Simulation summary

compound, symmetry, functional, result
Ba2Sn2Sb2As, C2/m, r2SCAN+rVV10, absolute value of the nuclear quadrupole coupling constant of arsenic 199 MHz; As NQR frequency ν_NQR (highest line) 99.6 MHz
LuCo₃B₂, P6/mmm, r²SCAN, absolute value of the nuclear quadrupole coupling constant of cobalt 48.9 MHz; Co NQR frequency ν_NQR (highest line) 10.2 MHz; EFG tensor eigenvalue V_zz for B -0.31 ×10²¹ V/m²; EFG asymmetry (B) 0.03; absolute value of the nuclear quadrupole coupling constant of boron 0.308 MHz; B NQR frequency ν_NQR (highest line) 0.154 MHz
NaPuGe2Br8, P-1, r2SCAN+U, absolute value of the nuclear quadrupole coupling constant of germanium 44.3 MHz; Ge NQR frequency ν_NQR (highest line) 7.32 MHz
CrS₂, Fd3̄m, r²SCAN, absolute value of the nuclear quadrupole coupling constant of sulfur 3.00 MHz; S NQR frequency ν_NQR (highest line) 1.50 MHz
CsNaAgBr₃, P2₁/m, r2SCAN+rVV10, absolute value of the nuclear quadrupole coupling constant of sodium 0.573 MHz; Na NQR frequency ν_NQR (highest line) 0.328 MHz; EFG tensor eigenvalue V_zz for Ag -2.45 ×10²¹ V/m²; EFG asymmetry (Ag) 0.23
ThTc₂Si₂, I4/mmm, r²SCAN, absolute value of the nuclear quadrupole coupling constant of technetium 28.7 MHz; Tc NQR frequency ν_NQR (highest line) 4.79 MHz; EFG tensor eigenvalue V_zz for Si 2.67 ×10²¹ V/m²; EFG asymmetry (Si) 0.00
CsRbTlBi, Imm2, r2SCAN+rVV10, absolute value of the nuclear quadrupole coupling constant of rubidium 3.84 MHz; Rb NQR frequency ν_NQR (highest line) 1.93 MHz; EFG tensor eigenvalue V_zz for Tl 52.2 ×10²¹ V/m²; EFG asymmetry (Tl) 0.03; EFG tensor eigenvalue V_zz for Bi 5.96 ×10²¹ V/m²; EFG asymmetry (Bi) 0.32
NaAg2BiO4, P4/nmm, r²SCAN, absolute value of the nuclear quadrupole coupling constant of oxygen 5.92 MHz; O NQR frequency ν_NQR (highest line) 1.60 MHz
K₂Na₂P₂S₆, C2/m, r2SCAN+rVV10, absolute value of the nuclear quadrupole coupling constant of sodium 0.138 MHz; Na NQR frequency ν_NQR (highest line) 0.069 MHz; EFG tensor eigenvalue V_zz for P -0.56 ×10²¹ V/m²; EFG asymmetry (P) 0.52
CoGe, Pnma, r²SCAN, absolute value of the nuclear quadrupole coupling constant of germanium 39.8 MHz; Ge NQR frequency ν_NQR (highest line) 6.52 MHz
K₂AuVS₄, Fddd, r2SCAN+rVV10, absolute value of the nuclear quadrupole coupling constant of vanadium 0.246 MHz; V NQR frequency ν_NQR (highest line) 0.050 MHz; EFG tensor eigenvalue V_zz for S 7.64 ×10²¹ V/m²; EFG asymmetry (S) 0.63; absolute value of the nuclear quadrupole coupling constant of sulfur 12.8 MHz; S NQR frequency ν_NQR (highest line) 6.83 MHz
C₅H₆N₂OS, P2₁/c, r2SCAN+rVV10, absolute value of the nuclear quadrupole coupling constant of sulfur 34.7 MHz; S NQR frequency ν_NQR (highest line) 18.7 MHz
MgCu₅Zn₂, Immm, r²SCAN, absolute value of the nuclear quadrupole coupling constant of zinc 13.0 MHz; Zn NQR frequency ν_NQR (highest line) 3.83 MHz
Sc₂ZrRh₃Si₃, Amm2, r²SCAN, absolute value of the nuclear quadrupole coupling constant of zirconium 4.03 MHz; Zr NQR frequency ν_NQR (highest line) 1.19 MHz
BaAg₂SiSe₂S₂, Fmm2, r2SCAN+rVV10, absolute value of the nuclear quadrupole coupling constant of sulfur 15.7 MHz; S NQR frequency ν_NQR (highest line) 8.69 MHz
KCu₂VCl₈, P1̄, r2SCAN+rVV10, absolute value of the nuclear quadrupole coupling constant of copper 40.5 MHz; Cu NQR frequency ν_NQR (highest line) 20.5 MHz; EFG tensor eigenvalue V_zz for V 5.53 ×10²¹ V/m²; EFG asymmetry (V) 0.05; absolute value of the nuclear quadrupole coupling constant of vanadium 6.95 MHz; V NQR frequency ν_NQR (highest line) 1.49 MHz